DFT results

- ilmenite-type SrGeO3, stress-free: DFT-LDA (remark: not checked against measurements; the ilmenite-type cell's phonons weren't tested) energy above the perovskite phase 448.2 meV per formula unit
- NdGaO3 with the ilmenite structure, under stress-free conditions: DFT-LDA (remark: not checked against measurements; the ilmenite-type cell's phonons weren't tested) energy above the perovskite phase 1059.2 meV per formula unit
- NdInO3 with the ilmenite structure, under stress-free conditions: DFT-LDA (remark: not checked against measurements; the ilmenite-type cell's phonons weren't tested) energy above the perovskite phase 447.8 meV per formula unit
- 4-layer hexagonal (4H) form of CdSnO3, under stress-free conditions: DFT-LDA (remark: not checked against measurements; the 4H hexagonal cell's phonons weren't tested) energy above the perovskite phase 347.5 meV per formula unit